Task: estimate the DD-r2SCANH result for Ga2AlAg3O6 [C2/m, No. 12] (ε = +2% along [001], all other strain components zero).
Answer: computed E_g^dir 2.809 eV